Simulation summary

CaCr2Al20 intermetallic [Fd-3m] was studied in r2SCAN, where its Bader volume averaged over Ca sites equals 13.0 Å³, its Bader volume averaged over Cr sites equals 18.8 Å³ and its Bader volume averaged over Al sites equals 16.1 Å³.

Within r2SCAN+rVV10, the barium tin sulfide Ba2SnS4 [P2_1/m] is found to have a Bader volume averaged over Ba sites of 27.1 Å³, a Bader volume averaged over Sn sites of 17.3 Å³ and a Bader volume averaged over S sites of 33.4 Å³.

Within r2SCAN, Ni3PtAl4 intermetallic [R3] is found to have a Bader volume averaged over Ni sites of 17.4 Å³, a Bader volume averaged over Pt sites of 26.5 Å³ and a Bader volume averaged over Al sites of 5.7 Å³.

the lithium cerium molybdenum oxide Li2CeMoO4 [I-4m2] was studied in r2SCAN+U, where its Bader volume averaged over Li sites equals 3.6 Å³, its Bader volume averaged over Ce sites equals 17.0 Å³, its Bader volume averaged over Mo sites equals 13.1 Å³ and its Bader volume averaged over O sites equals 15.5 Å³.